First-principles data

Crystal; Space group; Case; Method; Remark; Result
Ga2 In2 N3 Sb1; R3m; under 16 GPa pressure; HSE12; -; theoretical bandgap 0.00 eV
Al4 As1 N1 P2; Cm; keeping the Ga4NP2As lattice; hybrid DFT (HSE06); -; theoretical minimum direct energy gap 1.073 eV
Al1 B1 N2; Pmc21; under 6 GPa pressure; WC; -; theoretical minimum direct energy gap 4.648 eV
Al6 As1 N2 P2 Sb1; P1; -; DFT (PBEsol); -; Debye temperature from elastic wave velocities 466.6 K
K2NaIBr2; Immm; -; hybrid DFT (HSE06); -; "Γ-point frequency of the computational cell's topmost phonon branch 126.8 cm^-1; energy of mixing ΔE_mix (reference states: K2NaI3 and K2NaBr3, both in space group Immm) 7.948 meV atom⁻¹"
Cd1 Mg1 S5 Zn3; R3m; -; hybrid DFT (HSE06); -; theoretical minimum direct energy gap 2.900 eV
Ag1 Ti1 Zn2; Fm-3m; -; PET-OMat-S (machine-learned potential); without LO-TO splitting; highest-frequency Γ mode without LO–TO splitting 223 cm^-1
Ga1 In1 S1 Se1; P3m1; +0.75% (0001) biaxial strain; HSE06+D3(BJ); -; theoretical minimum direct energy gap 1.255 eV
Ge2 Nb1 W1; P-6m2; -; DFT-LDA; -; heat of formation -0.09 eV/atom
Ca1 Cs1 H4 Rb1; I4mm; -; PBEsol+D3(BJ); -; Debye temperature from elastic wave velocities 246.4 K
B3 In1 N4; P-43m; -; DFT (r2SCAN); -; mean atomic volume 8.0 Å3/atom
Cu2 In1 Ta2; I4/mmm; -; DFT (PBEsol); -; mean atomic volume 16.4 Å3/atom